Calculated properties

Calculations on Mg$_4$ZnO$_5$ (I4/m) (biaxial ε$_∥$ = +1%, (100) plane) with rigid-ion Morse (force field) yield an atomic volume of 9.6 A^3/atom.
With MACE-MPA-0+D3(BJ) (machine-learned potential), we obtain for CdHgZn2S4 (Cm) (+0.75% uniaxial strain along [010]) an atomic volume of 22.4 A^3/atom.